First-principles data

## Cu2BeSnTe4 in I-4, No. 82
r²SCAN+rVV10 results
formation energy: -0.23 eV/atom

## pseudobrookite Ga2TiO5
r²SCAN + SOC results
valence spin splitting: 0.00 meV
valence spin splitting coefficient α: 0.00 eV Å
conduction spin splitting: 0.00 meV
conduction spin splitting coefficient α: 0.00 eV Å

## C17H11Br2NO2 in P-1, No. 2
r²SCAN+rVV10 results
hole mass (at 14° from the normal to the bc plane): 3.3 m_e
hole mass (at 11° from b): 4.8 m_e

## Sr2GdCu2GaO7 in Ima2, No. 46
r²SCAN+U results
magnetic moment: 0.00 μB/atom

## WNi2Si3 in Pmc21
r2SCAN meta-GGA results
reflectance (450 nm): 43 %
reflectance (550 nm): 46 %
reflectance (633 nm): 47 %
reflectance (650 nm): 47 %

## AcRhTeO6 in P312
HSE06 hybrid DFT results
calculated band gap: 3.77 eV

## MnCoRuGa in F-43m, No. 216
r2SCAN meta-GGA results
calculated band gap: 0.00 eV

## Y3Mg3Zn2Al in P-62m
r2SCAN meta-GGA results
permittivity at 633 nm (ε1): -7.3
permittivity at 633 nm (ε2): 23

## Ti2NiIr2AuAl2 in P-4m2
r2SCAN meta-GGA results
absorption of a small sphere in water (400 to 700 nm): 11 μm²/μm³
absorption of a small sphere in water (700 to 1350 nm): 2.9 μm²/μm³

## C6N2Se2S2Cl2 in P21/c, No. 14
r²SCAN+rVV10 shifted to the HSE06 gap results
refractive index at 589 nm (nearly perpendicular to the bc plane): 1.17
refractive index at 589 nm (along b): 1.18
refractive index at 589 nm (at 6° from c): 2.49

## Li2Co3MnO8 in C2/m, No. 12
HSE06 hybrid DFT results
calculated least direct gap: 2.48 eV

## Li4As2O7 in P-1, No. 2
r2SCAN meta-GGA results
shear modulus: 29.5 GPa
Young's modulus: 74.6 GPa
Poisson ratio: 0.26
density: 3.19 g/cm³
hydrostatic bulk modulus: 51.5 GPa
universal anisotropy index: 0.53